Calculated properties

Compound, Symmetry, Method, Remark, ΔH_mix relative to BaZrAs2O8 (C2/m) and BaZrP2O8 (C2/m) [meV per atom]
BaZrAsPO8, "Cm, No. 8", r2SCAN, doubtful: the cell and its end members may not have kept one structure, 3.297